According to DFT (r2SCAN), a (11-22)-oriented surface of benitoite-type BaTiGe3O9 has a surface energy of 1.36 J/m2.
According to DFT (r2SCAN), a (112)-oriented surface of Zr2Cu2Si3 (space group P4/nmm, tetragonal) has a surface energy of 1.63 J/m2.
At the DFT (r2SCAN) level, a (001)-oriented surface of Ca5Ni2Sb (space group I4/mcm, tetragonal) (spin-unpolarized) shows a surface energy of 0.64 J/m2.
At the DFT (r2SCAN) level, a (111)-oriented surface of MoGa2 (space group Fddd, orthorhombic) shows a surface energy of 1.54 J/m2.